Q: What does r²SCAN give for Na2O8P2Sn (P-3)?
A: The E_f is -2.32 eV/atom.

Q: What does r2SCAN+rVV10 give for Al2Br8CsIn (R-3)?
A: The E_f is -1.37 eV/atom.

Task: estimate the r2SCAN+U result for O4SmU (R-3m).
Answer: E_f -3.77 eV/atom

Task: estimate the r2SCAN+rVV10 result for Rb2AuIBr6 (P21/c).
Answer: E_f -0.94 eV/atom

Task: estimate the r2SCAN+rVV10 result for Cl5Rb2TlZn (I4/mcm).
Answer: E_f -1.80 eV/atom

Task: estimate the r²SCAN result for PPtSb (P21/c).
Answer: E_f -0.56 eV/atom

Task: estimate the r²SCAN result for Li3MgO6Rh2 (C2/m).
Answer: E_f -1.78 eV/atom

Task: estimate the r²SCAN result for NiTi2V (P4/mmm).
Answer: E_f -0.20 eV/atom

Task: estimate the r2SCAN+rVV10 result for Cs2S2SeSn2 (C2/m).
Answer: E_f -0.94 eV/atom

Task: estimate the r²SCAN result for NPdTi3 (Cmcm).
Answer: E_f -1.11 eV/atom

Task: estimate the r²SCAN result for CaLa2In (P4/mmm).
Answer: E_f -0.33 eV/atom

Task: estimate the r2SCAN+U result for Br8InNa2U (P2/m).
Answer: E_f -1.50 eV/atom